* Ti2In2N (R-3m): HSE06 average DOS within approximately ±0.2 eV of the Fermi level 0.405 states/eV per atom
* PbGeTe4 (I422), +0.5% biaxial strain in the (001) plane: PBEsol average DOS within approximately ±0.2 eV of the Fermi level 0.216 states/eV per atom
* CaLi2InS4 (I-42m), on the lattice of CaAg2InS4: vdW-DF-cx average DOS within approximately ±0.2 eV of the Fermi level 0.866 states/eV per atom
* TiVB4 (Immm): LDA average DOS within approximately ±0.2 eV of the Fermi level 0.313 states/eV per atom
* Ti3Sn (Pm-3n): WC average DOS within approximately ±0.2 eV of the Fermi level 1.648 states/eV per atom
* NbPt3 (P6_3/mmc): PBEsol average DOS within approximately ±0.2 eV of the Fermi level 0.645 states/eV per atom, GH 108.7 GPa, Hill-averaged Young's modulus 289.0 GPa, c11 476.5 GPa, c12 197.1 GPa, c13 186.6 GPa
* Sc2HfO2 (Immm): HSE06 average DOS within approximately ±0.2 eV of the Fermi level 0.353 states/eV per atom, GH 91.84 GPa, Hill-averaged Young's modulus 231.0 GPa, νH 0.257, aggregate compressional wave velocity VP 6.176 km s⁻¹, polycrystalline transverse sound velocity 3.530 km s⁻¹
* TaIr (Cmmm), in the VIr lattice: PBEsol average DOS within approximately ±0.2 eV of the Fermi level 0.633 states/eV per atom, average Fermi velocity 4.288 10⁵ m/s
* Y2Fe2CSi2 (C2/m), at a pressure of 1.5 GPa: r2SCAN average DOS within approximately ±0.2 eV of the Fermi level 0.428 states/eV per atom
* Ti2NP (P6_3/mmc): HSE06 average DOS within approximately ±0.2 eV of the Fermi level 0.198 states/eV per atom, GH 145.5 GPa, Hill-averaged Young's modulus 357.8 GPa, c11 359.4 GPa, c12 125.3 GPa, c13 148.2 GPa
* ReCrB2 (Amm2): HSE06 average DOS within approximately ±0.2 eV of the Fermi level 0.424 states/eV per atom, average Fermi velocity 5.648 10⁵ m/s, GH 198.8 GPa, Hill-averaged Young's modulus 504.0 GPa, νH 0.268, aggregate compressional wave velocity VP 7.231 km s⁻¹
* Ga2AlPSb2 (P3m1), (10-10) in-plane biaxial strain of +1%: PBEsol average DOS within approximately ±0.2 eV of the Fermi level 0.045 states/eV per atom, E_strain 1.881 meV atom⁻¹, average in-plane normal stress (+ tensile, − compressive) 1.162 GPa
* MgIr2In (Fm-3m): HSE06 average DOS within approximately ±0.2 eV of the Fermi level 0.209 states/eV per atom, average Fermi velocity 12.28 10⁵ m/s
* LuLaO2 (R-3m): LDA average DOS within approximately ±0.2 eV of the Fermi level 0.249 states/eV per atom
* Au2SnSb (R-3m), +1.5% biaxial strain in the (11-20) plane, other dimensions held: PBEsol average DOS within approximately ±0.2 eV of the Fermi level 0.477 states/eV per atom, average Fermi velocity 9.931 10⁵ m/s, E_strain 5.866 meV atom⁻¹, average in-plane normal stress (+ tensile, − compressive) 2.631 GPa
* anti-CdCl2-type Y2C, +1.5% shear deformation between [11-20] and [1-100]: PBEsol average DOS within approximately ±0.2 eV of the Fermi level 0.928 states/eV per atom, average Fermi velocity 2.294 10⁵ m/s, E_strain 0.684 meV atom⁻¹, shear component of the stress tensor 0.685 GPa
* YPdZnGa2 (I-4m2): r2SCAN average DOS within approximately ±0.2 eV of the Fermi level 0.493 states/eV per atom, direction-averaged Drude plasma frequency 5.743 eV, ωp (basal plane) 5.501 eV, intraband plasma frequency ωp (E ∥ c) 6.199 eV, ρ0λ averaged over transport directions 11.20 10⁻¹⁶ Ω m², basal-plane resistivity scaling figure of merit (ρ0λ) 12.04 10⁻¹⁶ Ω m²
* W3Rh (Pm-3m): PBEsol average DOS within approximately ±0.2 eV of the Fermi level 0.976 states/eV per atom, average Fermi velocity 5.892 10⁵ m/s, GH 94.16 GPa, Hill-averaged Young's modulus 256.6 GPa, c11 374.5 GPa, c12 279.3 GPa
* FeNbF6 (Fm-3m), +0.5% biaxial strain in the (001) plane: PBEsol average DOS within approximately ±0.2 eV of the Fermi level 0.611 states/eV per atom, spin polarization near EF -100 %, max. atomic spin moment ms 3.448 μ_B, E_strain 0.536 meV atom⁻¹, average in-plane normal stress (+ tensile, − compressive) 0.972 GPa
* SnMoTe4 (P-6m2), in the TiMoTe4 lattice: LDA average DOS within approximately ±0.2 eV of the Fermi level 0.399 states/eV per atom
* Nb2RuAl3 (R-3m): HSE06 average DOS within approximately ±0.2 eV of the Fermi level 0.612 states/eV per atom, GH 96.67 GPa, Hill-averaged Young's modulus 246.4 GPa, c11 283.9 GPa, c12 106.9 GPa, c13 136.0 GPa
* Sc3ZrCu2 (P4/mmm), (001) in-plane biaxial strain of +2.4%: HSE06 average DOS within approximately ±0.2 eV of the Fermi level 0.779 states/eV per atom, average in-plane normal stress (+ tensile, − compressive) 3.285 GPa
* NbMo4 (R-3m): SCAN average DOS within approximately ±0.2 eV of the Fermi level 0.465 states/eV per atom
* ordered In0.6Al0.4P0.8Sb0.2 (R3m): LDA average DOS within approximately ±0.2 eV of the Fermi level 0.062 states/eV per atom